Formula; Symmetry; Method; Remark; Relative energy E_rel (reference: R-3 structure) [meV atom⁻¹]
SrB2S4; Cccm, #66; PBEsol+D3; -; -81.53
Sr3Bi2; R-3c; LAK; doubtful: it includes the strain energy of another functional's geometry; 70.11